DFT results

Compound, Symmetry, Functional, Average distance between Ru and its 2 nearest neighbours [Å]
K₂RuOsO₂Cl₈, "P1̄, triclinic", r2SCAN+D3(BJ), 1.919